Ag2 Sr1 (Fd3̄m, no. 227), keeping the NaAg₂ lattice by GGA-PBE => computed band gap 0.0 eV
Cl4 Mg1 Zn1, 2D form by HSE06@PBE => computed band gap 6.0 eV
Si6 Ta1 Ti1 V1 (P2, no. 3), [010] axis strained by +3%, remaining dimensions unchanged by GGA-PBEsol => computed band gap 0.0 eV
Cs4HfGeCl12 (R-3m) by GGA-PBEsol => computed band gap 2.6 eV
InS (Pnnm), +3.6% biaxial strain in the (100) plane by PBE0 => computed band gap 2.3 eV; vs measured: unstrained InS (β, orthorhombic, Pnnm): band gap = 2.07 eV (indirect)
rock-salt LaAs (Fm-3m), -3% biaxial strain in the (001) plane by GGA-PBEsol => computed band gap 0.0 eV
O6 Sb1 Sr2 Y1 (Fm3̄m, no. 225) by WC => computed band gap 3.7 eV
demicheleite-(Br) (BiSBr), +2% (010) biaxial strain by r²SCAN+D4 => computed band gap 2.4 eV; vs measured: unstrained BiSBr (Pnma): optical gap = 1.96 eV (optical absorption)